Computed values

crystal  space group  case  functional  remark  pressure derivative of the migration barrier, dE_m/dP [Å³]  slope of migration energy vs. tensile biaxial strain in the (001) plane [meV/%]  (∂Em/∂ε)_min over orientations, uniaxial stress along [100], tension positive [meV/%]  max. dE_m/dε over orientations (uniaxial stress ∥ [100], tensile ε > 0) [meV/%]
4H-SiC  P63mc  P migration by the interstitial mechanism, path: the lowest for long-range travel within one plane, charge -1  r2SCAN  a rival form or path lies close; not checked against measurements  -3.9  167  -21  153